Simulation summary

trigonal Rb2KBi2Cl9 (space group P321) | r²SCAN shifted to the HSE06 gap + spin-orbit coupling | zero-frequency electronic refractive index: 1.90 | electronic dielectric constant: 3.60 | index of refraction at 589 nm: 2.00 | long-wavelength birefringence: 0.000 | birefringence Δn at 589 nm: 0.003 | constringence: 10
orthorhombic ordered Ba0.5Sr0.5NiAs2 (space group Amm2) | DFT-r2SCAN | K0: 76 GPa
CaRh3B2 (space group P6/mmm) | DFT-r2SCAN | interband imaginary permittivity ε″ at 0.5 eV: 26 | interband imaginary permittivity ε″ at 0.75 eV: 25 | interband imaginary permittivity ε″ at 1 eV: 26 | interband imaginary permittivity ε″ at 1.25 eV: 23 | interband imaginary permittivity ε″ at 1.5 eV: 18 | interband imaginary permittivity ε″ at 2 eV: 17
tetragonal FeCoRh2 (space group P4/mmm) | DFT-r2SCAN | elastic tensor component C11: 372 GPa | elastic tensor component C12: 96.1 GPa | elastic tensor component C13: 178 GPa | elastic tensor component C33: 289 GPa | elastic tensor component C44: 136 GPa | elastic tensor component C66: 49.9 GPa
monoclinic Sr2CdNpO6 (space group P21/c) | DFT-r2SCAN | formation enthalpy: -2.9 eV/atom
monoclinic La2PdSn2 (space group C2/m) | DFT-r2SCAN | average QTAIM atomic volume of La: 24.9 Å^3 | average QTAIM atomic volume of Pd: 26.1 Å^3 | average QTAIM atomic volume of Sn: 33.5 Å^3
orthorhombic Ba2BiFeS5 (space group Pnma) | r²SCAN+rVV10 | electron effective mass for density of states calculations: 3.1 m_0 | effective density of states at the conduction band edge at 300 K: 1.4e+20 per cm³ | energy offset of the next same-spin conduction band: 0.00 eV | effective mass of holes: 15 m_0 | density-of-states mass md* for holes: 8.9 m_0 | effective density of states for holes at T = 300 K: 6.6e+20 per cm³
tetragonal Nb7Au (space group P4/mmm) | DFT-r2SCAN | Re(ε) at 633 nm: -10 | ε2 at 633 nm: 30
tetragonal Sc2Bi (space group I4/mmm) | DFT-r2SCAN | interband imaginary permittivity ε″ at 0.5 eV: 29 | interband imaginary permittivity ε″ at 0.75 eV: 18 | interband imaginary permittivity ε″ at 1 eV: 14 | interband imaginary permittivity ε″ at 1.25 eV: 13 | interband imaginary permittivity ε″ at 1.5 eV: 12 | interband imaginary permittivity ε″ at 2 eV: 8.9
triclinic C10H9BrO2 (space group P-1) | r²SCAN+rVV10 | formation enthalpy: -0.2 eV/atom
orthorhombic CsBiUO6 (space group Imma) | DFT-r2SCAN | me*: 1.70 m_0
CaMgCu2P2 (space group P-3m1) | DFT-r2SCAN | K0: 85 GPa
tetragonal HgS (space group P42/mnm) | DFT-HSE06 | calculated smallest direct gap: 0.55 eV | calculated Eg^SOC: 0.54 eV | calculated minimum direct band gap with spin-orbit coupling: 0.54 eV; vs experiment: HgS (trigonal): band gap 2.0 eV (approximate value); HgS (α (cinnabar, hexagonal), P3121): band gap 2.0 eV
MgTi2Pt3 (space group Cmmm) | DFT-r2SCAN | resistivity × MFP, worst axis: 29.4 ×10⁻¹⁶ Ω m²
monoclinic Na3Ba2NpO6 (space group C2/m) | DFT-r2SCAN | Np–O nearest-neighbor distance: 2.15 Å | Na–O nearest-neighbor distance: 2.36 Å | Ba–O nearest-neighbor distance: 2.64 Å
triclinic Ba5Mo2N7 (space group P-1) | DFT-r2SCAN | elastic tensor component C24: -0.5 GPa | elastic tensor component C25: 6.6 GPa | elastic tensor component C26: -6.1 GPa | elastic tensor component C34: 7.2 GPa | elastic tensor component C35: 5.7 GPa | elastic tensor component C36: -2.1 GPa
orthorhombic AlPS4 (space group I222) | r²SCAN+rVV10 | electric field gradient (EFG) Vzz at aluminum nuclei: -1.20 ×10²¹ V/m² | electric field gradient asymmetry η at the aluminum nucleus: 0.15 | absolute value of eQV_zz/h at the aluminum nucleus: 4.24 MHz | position of the highest-frequency peak in the aluminum NQR spectrum: 1.27 MHz | electric field gradient (EFG) Vzz at phosphorus nuclei: 0.30 ×10²¹ V/m² | electric field gradient asymmetry η at the phosphorus nucleus: 0.66
tetragonal SrPtGeSi2 (space group I4mm) | DFT-r2SCAN | 3p-projected electron count per Si site in the occupied bands: 2.8 | occupied Si 3p band centre relative to EF: -3.92 eV
monoclinic CsYP2Se7 (space group C2) | r²SCAN+rVV10 | energy offset between the first and second valence bands: 0.14 eV
monoclinic AgNbCl6 (space group C2/m) | r²SCAN+rVV10 shifted to the HSE06 gap | zero-frequency electronic refractive index: 2.18 | electronic dielectric constant: 4.76 | index of refraction at 589 nm: 2.38 | long-wavelength birefringence: 0.154 | birefringence Δn at 589 nm: 0.207 | direct optical absorption onset E_onset at 1 μm⁻¹: 2.57 eV
monoclinic K2Te4O9 (space group P21/c) | DFT-r2SCAN | me*: 1.80 m_0
orthorhombic SrRh3Si2 (space group Imma) | DFT-r2SCAN | interband imaginary permittivity ε″ at 0.5 eV: 34 | interband imaginary permittivity ε″ at 0.75 eV: 19 | interband imaginary permittivity ε″ at 1 eV: 15 | interband imaginary permittivity ε″ at 1.25 eV: 21 | interband imaginary permittivity ε″ at 1.5 eV: 21 | interband imaginary permittivity ε″ at 2 eV: 15
rhombohedral Cu6Au8Ga (space group R-3) | DFT-r2SCAN | mean atomic volume: 16 Å³/atom
monoclinic La4NiIn (space group P21/m) | DFT-r2SCAN | volume scaling exponent of the magnetic moment: 5.25 | bulk modulus −V(∂P/∂V): 32.1 GPa
monoclinic PbOsCl6 (space group C2/c) | r²SCAN+rVV10 | total magnetic moment per atom: 0.0 μ_B/atom
monoclinic K4Cu3O6 (space group C2/m) | DFT-HSE06 | largest absolute integrated magnetization in any Cu atomic sphere: 0.42 μB
cubic VMnRuAl (space group F-43m) | DFT-r2SCAN | shear modulus G: 106 GPa | elastic modulus (E): 261 GPa | Poisson ratio: 0.23 | ρ_calc: 7.50 g/cc | bulk modulus −V(∂P/∂V): 161 GPa | universal anisotropy index A^U: 0.23
monoclinic K6I5Br (space group C2/m) | r²SCAN+rVV10 | electric field gradient (EFG) Vzz at bromine nuclei: 0.21 ×10²¹ V/m² | electric field gradient asymmetry η at the bromine nucleus: 0.33 | absolute value of eQV_zz/h at the bromine nucleus: 1.55 MHz | position of the highest-frequency peak in the bromine NQR spectrum: 0.792 MHz
La2YAl2 (space group Immm) | DFT-r2SCAN | 5d-projected electron count per La site in the occupied bands: 2.5 | occupied La 5d band centre relative to EF: -1.46 eV | 4f-projected electron count per La site in the occupied bands: 0.1 | occupied La 4f band centre relative to EF: -0.96 eV | 4d-projected electron count per Y site in the occupied bands: 1.8 | occupied Y 4d band centre relative to EF: -1.30 eV
cubic HfZrNiIr (space group F-43m) | DFT-r2SCAN | wavelength of the dip in reflectivity: 500 nm | reflectance R(λ_dip): 36 %
K2PbTe3O12 (space group R-3m) | DFT-r2SCAN | average QTAIM atomic volume of K: 23.2 Å^3 | average QTAIM atomic volume of Pb: 13.5 Å^3 | average QTAIM atomic volume of Te: 8.4 Å^3 | average QTAIM atomic volume of O: 15.4 Å^3
hexagonal LiPrSn (space group P63mc) | DFT-r2SCAN | resistivity × MFP, worst axis: 90.6 ×10⁻¹⁶ Ω m²